Simulation summary

We ran r2SCAN meta-GGA on Ir-193 Mossbauer data on FeIr5 (P-62m, no. 189) and found that its site-averaged isomer shift δ_IS (rel. to Ir metal) is 0.17 mm/s.
When Mg7FeSi4O16 (P-1, no. 2) is calculated with r2SCAN+U, the μ_0M_s is 0.16 T.
We ran r2SCAN+rVV10 shifted to the HSE06 gap on La3AsTe6 (Cmc21, no. 36) and found that its long-wavelength index of refraction is 3.23, its high-frequency relative permittivity is 10.4, its real refractive index (589 nm) is 3.86, its long-wavelength birefringence is 0.289, its birefringence (λ = 589 nm) is 1.493 and its lowest photon energy with direct absorption coefficient α_dir ≥ 1 μm⁻¹ is 1.26 eV.
When KNaGdTaO5 (P4/nmm, no. 129) is calculated with r2SCAN meta-GGA, the electron effective mass m_n* (density of states) is 0.61 m₀, the conduction-band effective DOS at 300 K is 1.2e+19 per cm³, the energy distance to the next-lowest conduction band with the same spin orientation is 0.69 eV, the exchange splitting between the conduction band minima of the two spin channels is 0.18 eV, the effective mass (holes) is 1.4 m₀ and the density of states effective mass of holes is 1.8 m₀.
When La2RuAgIn (P21/m, no. 11) is calculated with r2SCAN meta-GGA, the optical absorption per unit volume of a small spherical particle in water between 400 and 700 nm is 16 μm²/μm³ and the optical absorption per unit volume of a small spherical particle in water between 700 and 1350 nm is 5.3 μm²/μm³.
When C12H14N6Ni (P-1, no. 2) is calculated with r2SCAN+rVV10, the H 1s PDOS per atom integrated over occupied states is 0.6 and the centroid of the occupied H 1s PDOS (E_VBM = 0) is -6.62 eV.
When CaNi2Al9 (I41/amd) is calculated with r2SCAN meta-GGA, the volume is 16 A^3/atom.
When CaIn2O4 (Pnma, no. 62) is calculated with r2SCAN shifted to the HSE06 gap, the long-wavelength index of refraction is 1.97, the high-frequency relative permittivity is 3.89, the real refractive index (589 nm) is 2.02, the long-wavelength birefringence is 0.028, the birefringence (λ = 589 nm) is 0.026 and the Abbe number is 30.
When CaZn3Si (Imma) is calculated with r2SCAN meta-GGA, the Ca-site V_zz is 0.73 ×10²¹ V/m², the asymmetry parameter of the electric field gradient at Ca is 0.15, the Ca quadrupolar coupling magnitude is 0.717 MHz, the position of the highest-frequency peak in the calcium NQR spectrum is 0.153 MHz, the Si-site V_zz is -1.17 ×10²¹ V/m² and the asymmetry parameter of the electric field gradient at Si is 0.99.
We ran r2SCAN meta-GGA on Ba2Pd6SiSb (R-3m, no. 166) and found that its bare Drude plasma energy is 2.95 eV, its minimum unscreened ħω_p over polarizations is 2.46 eV, its lowest volume plasmon energy E_p is 9.74 eV, its opaque-surface solar absorptance α_sol is 51 %, its luminous transmittance of a 10 nm thick film is 31 % and its hyperbolic bandwidth is 0.00 eV.
We ran r2SCAN+U on K2NaVF6 (R-3m, no. 166) and found that its band gap pressure coefficient is -12.3 meV/GPa, its calculated derivative of the band gap with respect to ln V is 0.63 eV, its calculated hydrostatic deformation potential of the lowest direct gap (dE/d ln V) is 0.38 eV, its fractional change in magnetic moment per fractional change in volume is 0.02 and its bulk modulus (K) is 50.7 GPa.
We ran r2SCAN meta-GGA on Pd4CuBi (C2/m, no. 12) and found that its bare Drude plasma energy is 5.25 eV, its minimum unscreened ħω_p over polarizations is 4.30 eV, its Q_LSP (−ε′/ε″) at 633 nm is 0.41, its opaque-surface solar absorptance α_sol is 35 %, its luminous transmittance of a 10 nm thick film is 26 % and its hyperbolic bandwidth is 0.00 eV.
We ran r2SCAN meta-GGA on Na2Ag2HfSe4 (C2/m, no. 12) and found that its minimum silver–selenium bond distance d_min is 2.59 angstrom, its minimum hafnium–selenium bond distance d_min is 2.72 angstrom and its minimum sodium–selenium bond distance d_min is 2.95 angstrom.
We ran r2SCAN+rVV10 on KNaAgBr3 (P21/m, no. 11) and found that its minimum silver–bromine bond distance d_min is 2.66 angstrom, its minimum sodium–bromine bond distance d_min is 2.88 angstrom and its minimum potassium–bromine bond distance d_min is 3.19 angstrom.
When Ba4U3O10 (C2, no. 5) is calculated with r2SCAN+U, the formation energy from the elements is -3.3 eV atom⁻¹.
We ran r2SCAN meta-GGA on Hf3TaFe8 (R3m, no. 160) and found that its Fermi-level DOS including spin-orbit effects is 0.49 per eV per atom and its cohesive energy E_c including the spin-orbit interaction is 5.41 eV atom⁻¹.